We ran transition-state theory on r2SCAN+rVV10 on HfCl4 adsorbed on a full inhibitor layer of trimethoxy(phenyl)silane (bound by SiPh(OMe)3 + H* → SiC8H11O2* + CH4O; 2.1 per nm²), less one molecule per cell, on non-crystalline SiO2 with 4.1 surface OH groups per square nanometer (1.45 nm² cell) (remark: not checked against measurements; one patch of a glass that a learned potential made; the reference layer relaxed to a lower form; the slab has a lower form; with estimated vibrations) and found that its Arrhenius activation energy of molecular desorption (250 °C) is 1.34 eV, its log10 of the prefactor of molecular desorption in s⁻¹ (250 °C) is 17.6, its log10 of the rate constant of molecular desorption in s⁻¹ (150 °C) is 1.6, its log10 of the rate constant of molecular desorption in s⁻¹ (250 °C) is 4.7 and its log10 of the rate constant of molecular desorption in s⁻¹ (350 °C) is 6.7. We ran transition-state theory on optB88-vdW//r2SCAN+rVV10 on (dimethylamino)trimethylsilane adsorbed on bare amorphous Al2O3 (1.11 nm² cell) (remark: not checked against measurements; one patch of a glass that a learned potential made) and found that its Arrhenius activation energy of molecular desorption (250 °C) is 1.82 eV, its log10 of the rate constant of molecular desorption in s⁻¹ (150 °C) is -2.6, its log10 of the rate constant of molecular desorption in s⁻¹ (250 °C) is 1.6, its log10 of the rate constant of molecular desorption in s⁻¹ (350 °C) is 4.4 and its log10 of the rate constant of molecular desorption in s⁻¹ (450 °C) is 6.4. We ran transition-state theory on optB88-vdW//r2SCAN+rVV10 on bis(ethylbenzene)molybdenum adsorbed on non-crystalline Ta2O5 with 4.7 surface OH groups per square nanometer (1.27 nm² cell) (remark: not checked against measurements; crowded by its periodic images; one patch of a glass that a learned potential made; the slab has a lower form) and found that its Arrhenius activation energy of molecular desorption (250 °C) is 1.45 eV, its log10 of the rate constant of molecular desorption in s⁻¹ (150 °C) is 1.2, its log10 of the rate constant of molecular desorption in s⁻¹ (250 °C) is 4.5, its log10 of the rate constant of molecular desorption in s⁻¹ (350 °C) is 6.7 and its log10 of the rate constant of molecular desorption in s⁻¹ (450 °C) is 8.3. We ran transition-state theory on rev-vdW-DF2//r2SCAN+rVV10 on (2,4-dimethylpentadienyl)(ethylcyclopentadienyl)ruthenium adsorbed on a full inhibitor layer of acetic acid (bound by AcOH + NH2* → C2H3O2* + NH3; 4.3 per nm²), less one molecule per cell, on a-Si3N4 surface bearing 4.3 NH2 groups and 4.3 NH groups per nm² (1.16 nm² cell) (remark: not checked against measurements; one patch of a glass that a learned potential made; the slab has a lower form; with estimated vibrations) and found that its Arrhenius activation energy of molecular desorption (250 °C) is 0.80 eV, its log10 of the rate constant of molecular desorption in s⁻¹ (150 °C) is 9.4, its log10 of the rate constant of molecular desorption in s⁻¹ (250 °C) is 11.2 and its log10 of the rate constant of molecular desorption in s⁻¹ (350 °C) is 12.4. We ran transition-state theory on r2SCAN+rVV10 on H2 adsorbed on amorphous HfO2 with 6.7 OH per nm², carrying the product of O-H* + RuO4 → O-RuO3(OH)* (1.19 nm² cell) (remark: not checked against measurements; one patch of a glass that a learned potential made) and found that its Arrhenius activation energy of molecular desorption (250 °C) is 0.03 eV, its log10 of the prefactor of molecular desorption in s⁻¹ (250 °C) is 12.7, its log10 of the rate constant of molecular desorption in s⁻¹ (150 °C) is 12.2, its log10 of the rate constant of molecular desorption in s⁻¹ (250 °C) is 12.3, its log10 of the rate constant of molecular desorption in s⁻¹ (350 °C) is 12.4 and its log10 of the rate constant of molecular desorption in s⁻¹ (450 °C) is 12.4. When MoOCl4 adsorbed on a full inhibitor layer of bis(dimethylamino)dimethylsilane (bound by SiMe2(NMe2)2 → SiC4H12N* + C2H6N*; 1.1 per nm²), less one molecule per cell, on bare TiN(100) (1.78 nm² cell) is calculated with transition-state theory on r2SCAN+rVV10 (remark: not checked against measurements; its electronic state is in doubt; with estimated vibrations), the Arrhenius activation energy of molecular desorption (400 °C) is 6.51 eV, the log10 of the prefactor of molecular desorption in s⁻¹ (400 °C) is 18.9, the log10 of the rate constant of molecular desorption in s⁻¹ (250 °C) is -43.9, the log10 of the rate constant of molecular desorption in s⁻¹ (400 °C) is -29.9 and the log10 of the rate constant of molecular desorption in s⁻¹ (550 °C) is -21.0. We ran transition-state theory on r2SCAN+rVV10 on tricarbonyl(trimethylenemethane)ruthenium adsorbed on a full inhibitor layer of methanethiol (bound by MeSH → CH3S* + ½ H2; 6.3 per nm²), less one molecule per cell, on clean Ru(0001) (1.57 nm² cell) (remark: not checked against measurements; with estimated vibrations) and found that its Arrhenius activation energy of molecular desorption (250 °C) is 0.51 eV, its log10 of the prefactor of molecular desorption in s⁻¹ (250 °C) is 17.6, its log10 of the rate constant of molecular desorption in s⁻¹ (150 °C) is 11.5 and its log10 of the rate constant of molecular desorption in s⁻¹ (250 °C) is 12.7. When (diisopropylamino)silane adsorbed on a full inhibitor layer of butanethiol (bound by BuSH → C4H9* + S* + ½ H2; 2.7 per nm²), less one molecule per cell, on bare W(110) (1.48 nm² cell) is calculated with transition-state theory on rev-vdW-DF2//r2SCAN+rVV10 (remark: not checked against measurements; with estimated vibrations), the Arrhenius activation energy of molecular desorption (250 °C) is 2.78 eV, the log10 of the rate constant of molecular desorption in s⁻¹ (150 °C) is -14.3, the log10 of the rate constant of molecular desorption in s⁻¹ (250 °C) is -8.0 and the log10 of the rate constant of molecular desorption in s⁻¹ (350 °C) is -3.7. When dicarbonyl(methylcyclopentadienyl)(nitrosyl)molybdenum adsorbed on clean Cu(111) (0.88 nm² cell) is calculated with transition-state theory on optB88-vdW//r2SCAN+rVV10 (remark: not checked against measurements), the Arrhenius activation energy of molecular desorption (250 °C) is 0.75 eV, the log10 of the rate constant of molecular desorption in s⁻¹ (150 °C) is 9.4, the log10 of the rate constant of molecular desorption in s⁻¹ (250 °C) is 11.1, the log10 of the rate constant of molecular desorption in s⁻¹ (350 °C) is 12.3 and the log10 of the rate constant of molecular desorption in s⁻¹ (450 °C) is 13.1. When MoO2Br2 adsorbed on a full inhibitor layer of aniline (bound by aniline → C6H6N* + ½ H2; 2.6 per nm²), less one molecule per cell, on clean Mo(110) (1.54 nm² cell) is calculated with transition-state theory on optB88-vdW//r2SCAN+rVV10 (remark: not checked against measurements; its electronic state is in doubt; with estimated vibrations), the Arrhenius activation energy of molecular desorption (400 °C) is 5.05 eV, the log10 of the rate constant of molecular desorption in s⁻¹ (250 °C) is -30.5, the log10 of the rate constant of molecular desorption in s⁻¹ (400 °C) is -19.6 and the log10 of the rate constant of molecular desorption in s⁻¹ (550 °C) is -12.7.